{"compound": "the reaction Al(CH3)3Cl* + MoOCl2* → Al(CH3)2Cl* + MoO(CH3)Cl2* on Mo(110)", "method": "harmonic transition-state theory on rev-vdW-DF2", "remark": "this method missed its lab check on barriers; a pose with a barely broken bond is lower; close to its periodic image, so may depend on the cell's size; a lower path, on which other bonds change too, may exist; only an estimate, as no saddle converged", "log₁₀(k_1/s⁻¹), forward step, per site with θ = 1 for each adsorbed reactant, T = 200 °C": 9.0, "log₁₀(k_1/s⁻¹), forward step, per site with θ = 1 for each adsorbed reactant, T = 300 °C": 9.2, "log₁₀(k_1/s⁻¹), forward step, per site with θ = 1 for each adsorbed reactant, T = 400 °C": 9.4}
{"compound": "the reaction H2* → 2 H* on Ni/Si-terminated NiSi(111) precovered with 5.2 H per nm²", "system": "1.16 nm² cell", "method": "harmonic transition-state theory on optB88-vdW//rev-vdW-DF2", "remark": "the same calculation in rev-vdW-DF2 missed its lab check on clean surfaces' barriers; the layer rearranges into a higher form than its reference, and a lower one may exist; the search may have missed a lower arrangement of the layer", "log10 of the rate constant of the forward reaction in s⁻¹ at 200 °C": 7.0, "log10 of the rate constant of the forward reaction in s⁻¹ at 300 °C": 8.1, "log10 of the rate constant of the forward reaction in s⁻¹ at 400 °C": 8.9, "log10(k_rev/s⁻¹) at 300 °C, per site at unit coverages": 8.4, "log10 of the reactive sticking probability at 300 °C, assuming no blocking by the layer": -7.1}
{"compound": "the reaction CH3CCH2* → CH3CCH* + H* on Al-terminated θ-CuAl2(001)", "method": "harmonic transition-state theory on r2SCAN+rVV10//rev-vdW-DF2", "remark": "the same calculation in rev-vdW-DF2 missed its lab check on barriers", "log10 of the rate constant of the forward reaction in s⁻¹ at 200 °C": 1.7, "log10 of the rate constant of the forward reaction in s⁻¹ at 300 °C": 3.8, "log10 of the rate constant of the forward reaction in s⁻¹ at 400 °C": 5.2, "log10(k_rev/s⁻¹) at 300 °C, per site at unit coverages": 6.7}
{"compound": "reaction of adsorbed Al(C2H5)3F with adsorbed TiF3 to give adsorbed Al(C2H5)2F and adsorbed Ti(C2H5)F3 on Al-terminated γ-TiAl(110)", "method": "harmonic transition-state theory on r2SCAN+rVV10//rev-vdW-DF2", "remark": "the same calculation in rev-vdW-DF2 missed its lab check on barriers; the energy of spin polarization is rev-vdW-DF2's; a lower minimum lies just before the saddle; the slab's lower magnetic state isn't used", "log₁₀(k_1/s⁻¹), forward step, per site with θ = 1 for each adsorbed reactant, T = 200 °C": 6.6, "log₁₀(k_1/s⁻¹), forward step, per site with θ = 1 for each adsorbed reactant, T = 300 °C": 7.7, "log₁₀(k_1/s⁻¹), forward step, per site with θ = 1 for each adsorbed reactant, T = 400 °C": 8.4}
{"compound": "elementary step CCHCHCHC* + O* → CCHCHCC* + OH* on Rh(211)", "method": "harmonic transition-state theory on rev-vdW-DF2", "remark": "this method missed its lab check on barriers", "log₁₀(k_1/s⁻¹), forward step, per site with θ = 1 for each adsorbed reactant, T = 200 °C": -2.5, "log₁₀(k_1/s⁻¹), forward step, per site with θ = 1 for each adsorbed reactant, T = 300 °C": 0.2, "log₁₀(k_1/s⁻¹), forward step, per site with θ = 1 for each adsorbed reactant, T = 400 °C": 2.1, "log10(k_rev/s⁻¹) at 300 °C, per site at unit coverages": 2.2}
{"compound": "reaction dmpd* + O* → CH3C(CH2)CHC(CH2)CH2* + OH* on Ru(10-15)", "system": "dmpd: 2,4-dimethylpentadienyl", "method": "harmonic transition-state theory on RPBE//rev-vdW-DF2", "log₁₀(k_1/s⁻¹), forward step, per site with θ = 1 for each adsorbed reactant, T = 200 °C": -7.5, "log₁₀(k_1/s⁻¹), forward step, per site with θ = 1 for each adsorbed reactant, T = 300 °C": -4.0, "log₁₀(k_1/s⁻¹), forward step, per site with θ = 1 for each adsorbed reactant, T = 400 °C": -1.5, "log10(k_rev/s⁻¹) at 300 °C, per site at unit coverages": -1.0}
{"compound": "Al(CH2CHCH2)(C2H5)2* dissociation into Al(C2H5)2* and CH2CHCH2* on the Al/Ni-terminated NiAl(110) surface", "method": "harmonic transition-state theory on r2SCAN+rVV10//rev-vdW-DF2", "remark": "the same calculation in rev-vdW-DF2 missed its lab check on barriers", "log10 of the rate constant of the forward reaction in s⁻¹ at 200 °C": 11.0, "log10 of the rate constant of the forward reaction in s⁻¹ at 300 °C": 11.4, "log10 of the rate constant of the forward reaction in s⁻¹ at 400 °C": 11.6, "log10(k_rev/s⁻¹) at 300 °C, per site at unit coverages": 9.0, "log10 of the reaction probability per gas-surface collision at 300 °C": 0.0}
{"compound": "reaction PO* → O* + P* on Si-terminated C54-TiSi2(111)", "method": "harmonic transition-state theory on r2SCAN+rVV10//rev-vdW-DF2", "remark": "the same calculation in rev-vdW-DF2 missed its lab check on barriers", "log10 of the rate constant of the forward reaction in s⁻¹ at 200 °C": 10.9, "log10 of the rate constant of the forward reaction in s⁻¹ at 300 °C": 11.3, "log10 of the rate constant of the forward reaction in s⁻¹ at 400 °C": 11.5, "log10(k_rev/s⁻¹) at 300 °C, per site at unit coverages": 1.9}